Formula & Symmetry & Case & experiment & Functional & Remark & Result \\
\hline
CuCd2GaTe4 & I-42m & (101) surface & - & r²SCAN & - & surface energy γ 0.36 J/m^2 \\
orthorhombic NbMoN2 (111) & Pmmn & - & - & r²SCAN & - & surface energy γ 1.63 J/m^2 \\
triclinic RbScHBP2O9 & P-1 & - & - & r²SCAN & - & compression modulus 60 GPa \\
Na2VF5 & P21/c & - & - & r2SCAN+rVV10 & the magnetic order is undecided & largest site-resolved magnetic moment 1.50 Bohr magnetons; net magnetization 0.00 T; energy gain of the FM state over the most stable alternative spin configuration -1 meV per magnetic atom \\
Ti3SnO & Cmcm & - & - & LDA & - & crystal density 6.55 g cm⁻³; energy above the convex hull of competing phases 16 meV/atom; total DOS at the Fermi energy 0.75 per eV per atom \\
monoclinic Na2WTe4O12 & C2/c & - & - & r2SCAN+rVV10 & - & calculated minimum direct energy gap 3.27 eV \\
D022 TaAl3 & - & - & formation enthalpy = -95.3 kJ/mol (298 K, Knudsen effusion mass spectrometry) & r²SCAN & - & formation energy from the elements -0.37 eV atom⁻¹ \\
hexagonal K3ScSi2O7 & P63/mmc & - & - & r2SCAN+rVV10 & - & elongation of the Wulff shape 1.06; flatness of the Wulff construction 1; weighted surface energy of the Wulff shape 1.22 J/m^2; energy of formation for a particle 5 nanometres in size -2.822 eV atom⁻¹ \\